First-principles data

compound  case  method  quadrupole coupling eQVzz/h of ⁶⁷Zn [MHz]  net spin on the atom (in its Voronoi cell) [electrons]
B4 OZn  Mg-vacancy pair (Mg_Zn–Va_Zn), charge +1, spin 3/2, about Cs symmetry, nucleus: Zn with 4 O at 1.94 to 2.00 Å, 2.0 Å from the atom with the most spin, mean of 2 alike, the higher in isotropic coupling's size of 2 such  DD-PBE0 on HSE06 geometries  16.6  0.006